Calculated properties

Compound	Case	Theory	Remark	Result
free-standing (011) slab of polar orthorhombic (Pca21) Hf<sub>0.5</sub>Zr<sub>0.5</sub>O<sub>2</sub> with 8 cation layers	polar axis c, Hf and Zr in alternate planes, with 3 HCl taken up on each face per 37 Å² cell	r2SCAN+rVV10	not checked against measurements; it may have no barrier to the lower form; only metastable	mean bond length in cation layer 1 (counted from the polarization's positive face) 2.193 Å; mean bond length in cation layer 2 (counted from the polarization's positive face) 2.157 Å; mean bond length in cation layer 3 (counted from the polarization's positive face) 2.126 Å; mean bond length in cation layer 4 (counted from the polarization's positive face) 2.125 Å; mean bond length in cation layer 5 (counted from the polarization's positive face) 2.123 Å; mean bond length in cation layer 6 (counted from the polarization's positive face) 2.128 Å
freestanding (111)-oriented monoclinic HfO<sub>2</sub> (P21/c) thin film with a thickness of 5 cation layers	at +3% biaxial strain, bare	r2SCAN+rVV10	not checked against measurements	mean bond length in cation layer 1 (counted from the surface, mean of both faces) 2.099 Å; mean bond length in cation layer 2 (counted from the surface, mean of both faces) 2.139 Å; mean bond length in cation layer 3 (counted from the surface, mean of both faces) 2.139 Å
free-standing (100) slab of polar orthorhombic (Pca21) ZrO<sub>2</sub> with 4 cation layers	polar axis c, with 2 H2O taken up on each face per 26 Å² cell	r2SCAN+rVV10	not checked against measurements	mean bond length in cation layer 1 (counted from the surface, mean of both faces) 2.141 Å; mean bond length in cation layer 2 (counted from the surface, mean of both faces) 2.143 Å